First-principles data

Q: What does MACE-MPA-0 (machine-learned potential) give for tetragonal manganese copper sulfide (MnCu4S5) in I-4 (-1% biaxial strain in the (001) plane)?
A: The volume per atom is 17.9 A^3/atom.

Task: estimate the DFT (PBEsol) result for Ti4MnAg3 in P4/mmm.
Answer: volume per atom 15.6 A^3/atom

Task: estimate the MACE-MPA-0 (machine-learned potential) result for ScHf3C2Te2 in P3m1.
Answer: lowest zone-center optical phonon frequency (negative if imaginary) 62.53 1/cm

Task: estimate the PET-OMat-S (machine-learned potential) result for orthorhombic strontium silicide (Sr2Si3) in Cmcm (-1.2% biaxial strain in the (001) plane).
Answer: volume per atom 24.6 A^3/atom

Experiment gives BaPb3 (R-3m) a formation enthalpy of -176 kJ/mol, or -0.456 eV/atom.
Task: estimate the PET-OMAD-S (machine-learned potential) result for rhombohedral Ba-Pb compound BaPb3 in R-3m.
Answer: formation energy per atom -0.41 eV atom⁻¹

Task: estimate the DFT (r2SCAN) result for tetragonal Pb1 S1 Sn1 Te1 in I-4m2.
Answer: formation energy per atom -0.40 eV atom⁻¹

Q: What does hybrid DFT (HSE06) give for orthorhombic C3 N1 in Cmmm (remark: doubtful: it includes the strain energy of another functional's geometry)?
A: The formation energy per atom is -0.03 eV atom⁻¹.

Task: estimate the hybrid DFT (HSE06) result for hexagonal Ni2In (remark: doubtful: it includes the strain energy of another functional's geometry).
Answer: formation energy per atom -0.06 eV atom⁻¹